Calculated properties

La4GeTe3 (Cmmm) / r2SCAN+rVV10 / modulus of rigidity: 31.9 GPa / modulus of elasticity: 81.1 GPa / Poisson's ratio ν: 0.27 / ρ: 6.33 g/cm^3 / bulk modulus under hydrostatic loading: 59.2 GPa / universal anisotropy index A^U: 2.1
Ba2Ag2TeSF2 (P4mm) / DFT (r2SCAN) / modulus of rigidity: 23.1 GPa / modulus of elasticity: 60.3 GPa / Poisson's ratio ν: 0.30 / ρ: 6.17 g/cm^3 / bulk modulus under hydrostatic loading: 50.8 GPa / universal anisotropy index A^U: 0.76
Cs2Mn(SO4)F3 (P21/c) / r2SCAN+U / modulus of rigidity: 12.4 GPa / modulus of elasticity: 32.7 GPa / Poisson's ratio ν: 0.31 / ρ: 3.94 g/cm^3 / bulk modulus under hydrostatic loading: 29.1 GPa / universal anisotropy index A^U: 0.38
K2Ga3 intermetallic (I4/mmm) / DFT (r2SCAN) / modulus of rigidity: 20.4 GPa / modulus of elasticity: 48.7 GPa / Poisson's ratio ν: 0.19 / ρ: 3.49 g/cm^3 / bulk modulus under hydrostatic loading: 25.2 GPa / universal anisotropy index A^U: 0.92
sodium platinum fluoride Na2PtF6 (P321) / DFT (r2SCAN) / modulus of rigidity: 12.1 GPa / modulus of elasticity: 32.5 GPa / Poisson's ratio ν: 0.34 / ρ: 4.62 g/cm^3 / bulk modulus under hydrostatic loading: 33.4 GPa / universal anisotropy index A^U: 0.89
TiAuSn (P63mc) / DFT (r2SCAN) / modulus of rigidity: 32.7 GPa / modulus of elasticity: 87.2 GPa / Poisson's ratio ν: 0.34 / ρ: 10.2 g/cm^3 / bulk modulus under hydrostatic loading: 72.3 GPa / universal anisotropy index A^U: 0.89
ScHfRhPd intermetallic (F-43m) / DFT (r2SCAN) / modulus of rigidity: 40.6 GPa / modulus of elasticity: 112 GPa / Poisson's ratio ν: 0.38 / ρ: 10.3 g/cm^3 / bulk modulus under hydrostatic loading: 155 GPa / universal anisotropy index A^U: 0.36
Sc5IrPd2 (I4/mcm) / DFT (r2SCAN) / modulus of rigidity: 21.4 GPa / modulus of elasticity: 60.0 GPa / Poisson's ratio ν: 0.40 / ρ: 6.60 g/cm^3 / bulk modulus under hydrostatic loading: 99.0 GPa / universal anisotropy index A^U: 0.22
Ti2RuPdSb2 (I-42d) / DFT (r2SCAN) / modulus of rigidity: 56.5 GPa / modulus of elasticity: 150 GPa / Poisson's ratio ν: 0.33 / ρ: 7.84 g/cm^3 / bulk modulus under hydrostatic loading: 145 GPa / universal anisotropy index A^U: 0.06
CoRuTe4 (P21/c) / DFT (r2SCAN) / modulus of rigidity: 60.6 GPa / modulus of elasticity: 146 GPa / Poisson's ratio ν: 0.21 / ρ: 8.40 g/cm^3 / bulk modulus under hydrostatic loading: 83.2 GPa / universal anisotropy index A^U: 0.34
V4CrGa4 intermetallic (I4/mmm) / DFT (r2SCAN) / modulus of rigidity: 68.2 GPa / modulus of elasticity: 175 GPa / Poisson's ratio ν: 0.28 / ρ: 7.07 g/cm^3 / bulk modulus under hydrostatic loading: 134 GPa / universal anisotropy index A^U: 1.0
KSi2N3 (Cmc21) / DFT (r2SCAN) / modulus of rigidity: 134 GPa / modulus of elasticity: 328 GPa / Poisson's ratio ν: 0.23 / ρ: 3.40 g/cm^3 / bulk modulus under hydrostatic loading: 199 GPa / universal anisotropy index A^U: 0.39
AgGaSiSe4 (I-4) / r2SCAN+rVV10 / modulus of rigidity: 17.3 GPa / modulus of elasticity: 45.2 GPa / Poisson's ratio ν: 0.31 / ρ: 4.97 g/cm^3 / bulk modulus under hydrostatic loading: 39.3 GPa / universal anisotropy index A^U: 1.3 [experiment: AgGaSiSe4 (orthorhombic): density 5.003 g/cm³ (180 K, calculated from X-ray cell)]
ZnNi2IrO6 (R3) / r2SCAN+U / modulus of rigidity: 62.0 GPa / modulus of elasticity: 166 GPa / Poisson's ratio ν: 0.34 / ρ: 7.65 g/cm^3 / bulk modulus under hydrostatic loading: 170 GPa / universal anisotropy index A^U: 0.66
Ni3Sb2Te2 (C2/m) / DFT (r2SCAN) / modulus of rigidity: 43.6 GPa / modulus of elasticity: 113 GPa / Poisson's ratio ν: 0.29 / ρ: 8.14 g/cm^3 / bulk modulus under hydrostatic loading: 89.2 GPa / universal anisotropy index A^U: 0.14
LaSiTe3 (P21/c) / r2SCAN+rVV10 / modulus of rigidity: 18.8 GPa / modulus of elasticity: 48.7 GPa / Poisson's ratio ν: 0.29 / ρ: 5.69 g/cm^3 / bulk modulus under hydrostatic loading: 38.3 GPa / universal anisotropy index A^U: 0.68